Simulation summary

We ran SevenNet-l3i5 (machine-learned potential) on InLaAu2Zn2 in C2/m and found that its G_VRH is 12.42 GPa, its E_VRH is 35.30 GPa, its ν_H is 0.420, its polycrystalline longitudinal sound velocity is 3.004 km s⁻¹, its transverse wave speed c_T in a polycrystalline solid is 1.113 km s⁻¹ and its Θ_D (elastic) is 135.3 K.
We ran MACE-MPA-0 (machine-learned potential) on Ir2ZnAl in P4_2/mmc, no. 131 and found that its E_f is -0.58 eV per atom.
We ran HSE06 on Zr2TiCrS8 in P-3m1, no. 164 (in the Zr2TiTaS8 lattice) and found that its net spin moment is 0.17 μ_B/atom.
We ran HSE06 on SrCdYTaO6 in F-43m, no. 216 (in the SrMgYTaO6 lattice) and found that its calculated VBM–CBM gap is 3.14 eV.